| Crystal | System | Theory | Remark | Log10 of the uptake rate on Cu(111) over that on AlN (150 °C) | Log10 of the uptake rate on Cu(111) over that on AlN (250 °C) | Log10 of the uptake rate on Cu(111) over that on AlN (350 °C) |
|---|---|---|---|---|---|---|
| bare Cu(111) vs. AlN(0001) with every outermost Al atom capped, NH2:NH3 = 3:1 | initial uptake of HfCl4 after the inhibitor acetylacetone (enol) (100 Pa; a full layer wherever it stays), under 10 Pa of precursor | transition-state theory on r2SCAN+rVV10 (no better than guessing on published processes) | this method missed its lab check on sticking probabilities; first steps on ideal surfaces, not a film's selectivity; this approach missed its lab check on selectivity; uptake on Cu(111) may be too high | 0.0 | 0.0 | 0.2 |